Calculated properties

## SrCa(CO3)2 [Pmc21], (010) surface
the study of adsorption in HSE06 (starting from r²SCAN's structures) results
adsorption energy of CO by HSE06: -0.20 eV

## CsLuZnSe$_3$ [Cmcm]
r²SCAN+rVV10 results
volume: 28.7 Å³ per atom

## ScRuP [P$\bar{6}$2m], (10$\bar{1}$1) face
r²SCAN results
surface energy: 2.04 J/m²

## Ta$_2$Ni$_3$ [I4/mmm]
r²SCAN results
volume: 13.5 Å³ per atom

## Zn$_4$SeS$_3$ [R3m], selenium interstitial
the study of a defect in DD-RSH-CAM (with r²SCAN's lattice and size correction) results
defect's donor level by DD-RSH-CAM, below the conduction-band bottom: 2.48 eV
defect's acceptor level by DD-RSH-CAM, above the valence-band top: 3.13 eV
defect's deepest level by DD-RSH-CAM, from the nearer band edge: 0.80 eV

## TiCrC2 [R-3m]
r²SCAN results
volume: 9.4 Å³ per atom

## Ba$_2$Zn$_2$(PO$_4$)$_2$(TeO$_3$) [P2$_1$/c]
r²SCAN results
volume: 14.9 Å³ per atom

## Cu$_3$SiO$_4$ [Cccm], (102) face
r²SCAN+U+rVV10 results
work function: 6.09 eV

## Ba$_2$Ag$_3$In [Cm]
PBEsol results
volume: 27.6 Å³ per atom

## TiV$_2$O$_4$ [Cmmm]
r²SCAN+rVV10 results
formation energy: -2.77 eV per atom

## HfSn2 [P6222]
r²SCAN+rVV10 results
shear modulus: 66 GPa
Young's modulus: 163 GPa

## SrInReO$_6$ [P$\bar{3}$1c]
r²SCAN results
net magnetic moment: 0.00 μB per atom

## NiAs-type niobium(II) sulfide [P6$_3$/mmc], (10$\bar{1}$1) face
r²SCAN results
work function: 3.58 eV

## SrMgSn [Pnma]
r²SCAN results
density: 4.32 g/cm³
energy above competing phases: -76 meV/atom
cohesive energy: 2.91 eV/atom
states at Fermi level: 0.02 per eV per atom

## Li4ZrO4 [Cmcm]
HSE06 results
computed least direct gap: 6.39 eV

## monoclinic lanthanum monosilicate
HSE06, of the electrons alone, at long wavelengths results
birefringence: 0.036
refractive index: 1.851
observed: refractive index 1.875 (at 589 nm, greatest principal value)